* Ni6Sb (P4/mmm): PBEsol+DMFT largest lasting moment of a d shell in the paramagnet 0.331 μB, largest instantaneous moment of a d shell 1.035 μB
* TaIr2, thin film exposing the (010) face, thickness of about 12 Å, with substitution of the outermost Ir by Rh: PBEsol+DMFT largest lasting moment of a d shell in the paramagnet 0.056 μB, largest instantaneous moment of a d shell 1.220 μB, mass enhancement of the quasiparticles 1.029
* Sc4Co3Ga (P4/mmm): PBEsol+DMFT largest lasting moment of a d shell in the paramagnet 0.268 μB, largest instantaneous moment of a d shell 1.431 μB, mass enhancement of the quasiparticles 1.474
* Y6FeTe2 (P-62m), point defect Se_Te, site fraction 1/6: PBEsol+DMFT largest lasting moment of a d shell in the paramagnet 0.844 μB, largest instantaneous moment of a d shell 2.033 μB
* BaCo2Si2, (101) film, about 11 Å thick (on the ordered crystal's own axes), with Pb for the outermost Si: PBEsol+DMFT largest lasting moment of a d shell in the paramagnet 0.406 μB, largest instantaneous moment of a d shell 1.434 μB, mass enhancement of the quasiparticles 1.444
* V3Se4 (P63/m): PBEsol+DMFT largest lasting moment of a d shell in the paramagnet 0.577 μB, largest instantaneous moment of a d shell 1.947 μB, mass enhancement of the quasiparticles 1.643
* full-Heusler MnPd2Sn, (110) surface, 6.7 Å thin film: PBEsol+DMFT largest lasting moment of a d shell in the paramagnet 4.081 μB, largest instantaneous moment of a d shell 4.152 μB
* full-Heusler Co2MnGa, point defect Re_Ga, 12.5% Re substitution: PBEsol+DMFT largest lasting moment of a d shell in the paramagnet 3.423 μB, largest instantaneous moment of a d shell 3.602 μB
* Cr2CoB2 (P4/mbm), (101) surface, 5.2 Å thin film: PBEsol+DMFT largest lasting moment of a d shell in the paramagnet 4.005 μB, largest instantaneous moment of a d shell 4.151 μB
* TiHf2NbO8 (Pmm2), neutral point defect Vac_O (site 5 of 8), calculated in a cell of 24 atoms: PBEsol+DMFT largest lasting moment of a d shell in the paramagnet 0.223 μB, largest instantaneous moment of a d shell 1.503 μB
* SmMnSi (P4/nmm), (100) surface, 3.9 Å film: PBEsol+DMFT largest lasting moment of a d shell in the paramagnet 2.953 μB, largest instantaneous moment of a d shell 3.246 μB
* PtNi2Ga (I-4m2), (100) surface, 3.7 Å thin film: PBEsol+DMFT largest lasting moment of a d shell in the paramagnet 0.525 μB, largest instantaneous moment of a d shell 1.036 μB, mass enhancement of the quasiparticles 2.499
* CoNi2Cu (P4/mmm), neutral Co vacancy, 32-atom cell: PBEsol+DMFT largest lasting moment of a d shell in the paramagnet 1.243 μB, largest instantaneous moment of a d shell 1.741 μB
* RhAuIn4 (P4/mmm), (101) surface, 3.7 Å thin film: PBEsol+DMFT largest lasting moment of a d shell in the paramagnet 0.042 μB, largest instantaneous moment of a d shell 1.106 μB, mass enhancement of the quasiparticles 1.021
* Fe4TiSi3 (P4/mmm): PBEsol+DMFT largest lasting moment of a d shell in the paramagnet 0.057 μB, largest instantaneous moment of a d shell 1.586 μB
* MgNi2Al (P4/mmm), (110) surface, 4.1 Å thin film: PBEsol+DMFT largest lasting moment of a d shell in the paramagnet 0.069 μB, largest instantaneous moment of a d shell 0.911 μB, mass enhancement of the quasiparticles 1.219
* Hf3Ti4C2N5 (R3m): PBEsol+DMFT largest lasting moment of a d shell in the paramagnet 0.109 μB, largest instantaneous moment of a d shell 1.469 μB
* LiMoOsAl (F-43m), (110) surface, 6.4 Å film: PBEsol+DMFT largest lasting moment of a d shell in the paramagnet 0.261 μB, largest instantaneous moment of a d shell 1.813 μB, mass enhancement of the quasiparticles 1.092
* AgCuF3 (Pnma), (100) surface, 11.1 Å thin film: PBEsol+DMFT largest lasting moment of a d shell in the paramagnet 0.964 μB, largest instantaneous moment of a d shell 0.984 μB
* 1T-VS2 (P-3m1), point defect Sb_S, site fraction 1/18: PBEsol+DMFT largest lasting moment of a d shell in the paramagnet 0.728 μB, largest instantaneous moment of a d shell 1.932 μB
* Ti2ZrMoSe8 (C2/m), sheet, 1 layer: PBEsol+DMFT largest lasting moment of a d shell in the paramagnet 1.336 μB, largest instantaneous moment of a d shell 2.159 μB
* Ti2CrCo (Fm-3m), Mn substituting for Ti, 1 in 16: PBEsol+DMFT largest lasting moment of a d shell in the paramagnet 1.462 μB, largest instantaneous moment of a d shell 2.620 μB
* Fe5B2Si (Fmmm): PBEsol+DMFT largest lasting moment of a d shell in the paramagnet 0.867 μB, largest instantaneous moment of a d shell 1.904 μB
* VB2F8 (C2/m), neutral point defect F_i, calculated in a cell of 33 atoms: PBEsol+DMFT largest lasting moment of a d shell in the paramagnet 2.988 μB, largest instantaneous moment of a d shell 3.007 μB
* CoPt3 (Pm-3m): PBEsol+DMFT largest lasting moment of a d shell in the paramagnet 1.675 μB, largest instantaneous moment of a d shell 1.952 μB
* VMnRuCo (F-43m): PBEsol+DMFT largest lasting moment of a d shell in the paramagnet 3.515 μB, largest instantaneous moment of a d shell 3.689 μB
* CsMnF4 (P4/n): PBEsol+DMFT largest lasting moment of a d shell in the paramagnet 3.925 μB, largest instantaneous moment of a d shell 3.977 μB
* Mn3Pt (Pm-3m): PBEsol+DMFT largest lasting moment of a d shell in the paramagnet 1.389 μB, largest instantaneous moment of a d shell 2.461 μB, mass enhancement of the quasiparticles 3.019
* Mn (P63/mmc): PBEsol+DMFT largest lasting moment of a d shell in the paramagnet 0.441 μB, largest instantaneous moment of a d shell 2.064 μB, mass enhancement of the quasiparticles 1.548
* Sr2FeNiO6 (Fm-3m): PBEsol+DMFT largest lasting moment of a d shell in the paramagnet 3.227 μB, largest instantaneous moment of a d shell 3.449 μB
* V2O5 (Cc): PBEsol+DMFT largest lasting moment of a d shell in the paramagnet 0.000 μB, largest instantaneous moment of a d shell 1.466 μB
* Sr4MnSnO8 (P4/mmm), point defect P_O (next to 1 Sn), site fraction 1/16: PBEsol+DMFT (remark: not the ground state) largest lasting moment of a d shell in the paramagnet 3.081 μB, largest instantaneous moment of a d shell 3.284 μB